Computed values

Task: estimate the transition-state theory on r²SCAN+rVV10 result for the etch step (*Si)SiHF2 → *SiH + SiF2(g) (SiF2 leaving) on Si(111) covered by 1 ML H (one per top Si atom) (1.15 nm² surface cell) (remark: this method missed its lab check on barriers).
Answer: log10 of the first-order rate constant k (s⁻¹) for crossing the barrier at 25 °C -24.6, log10 of the first-order rate constant k (s⁻¹) for crossing the barrier at 250 °C -8.5 and log10 of the first-order rate constant k (s⁻¹) for crossing the barrier at 600 °C 0.1

Q: What does transition-state theory on ωB97M-V//r²SCAN+rVV10 with a CCSD(T) cluster correction give for the reaction O-H* + SiCl4 → O-SiCl3* + HCl (first ligand exchange) on α-cristobalite SiO2(101) terminated by 4.9 non-geminal single silanol groups per nm² (1.63 nm² surface cell) (remark: r2SCAN+rVV10 missed its lab check on barriers)?
A: The log10 k (s⁻¹) for barrier crossing from the adsorbed state, 300 °C is 2.8 and the log10 k (s⁻¹) for barrier crossing from the adsorbed state, 400 °C is 4.1.